| crystal | space group | case | method | formation energy [eV] |
|---|---|---|---|---|
| strontium palladium silicide SrPd4Si | Pmma | V_Si^0 defect, 24-atom cell, from the pure elements | PBEsol | 2.87 |